- tetragonal BaPt₂Sn₂ (P4/nmm): r2SCAN meta-GGA R(450 nm) 44 %, R(550 nm) 61 %, R(633 nm) 67 %, R(650 nm) 67 %
- monoclinic La₄SbAsTe₂ (P2/m): r2SCAN+rVV10 Fermi-level DOS including spin-orbit effects 0.44 per eV per atom
- monoclinic EuSc₃(BO₃)₄ (C2/c): r2SCAN meta-GGA m(Eu) 6.03 μ_B
- monoclinic CuOsO₄ (P2/c): HSE06 hybrid DFT maximum absolute site-projected moment within Os spheres 0.77 μ_B, maximum absolute site-projected moment within Cu spheres 0.71 μ_B